{"compound": "ZnLaCsTe₃", "space_group": "No. 63", "system": "neutral vacancy on the Cs sublattice, relative to the pure elements, supercell of 36 atoms", "method": "r2SCAN", "remark": "doubtful: it includes the strain energy of another functional's geometry", "formation energy [eV]": 3.64}
{"compound": "(11-20)-oriented delafossite CuLaO₂ surface", "space_group": "No. 166", "system": "film thickness 3.9 Å", "method": "LDA", "specific surface energy [J m-2]": 0.83}